Calculated properties

diamond(111), with one H on each top C atom, after replacing 4.6 H per nm² by F, removal of one surface atom as CF(g), 0.88 nm² surface cell / rev-vdW-DF2//r2SCAN+rVV10 (remark: not checked against measurements; an upper bound) / removal energy (at the easiest site found, with any ligands taken from the surface): 9.82 eV